Calculated properties

Formula  Space group  Case  Method  Density of states within about 0.4 eV of the Fermi level [states/eV per atom]
TiPbS2Se2  No. 156  antimony dopant on a lead site, on 1 of 4 sublattice sites  rev-vdW-DF2  0.415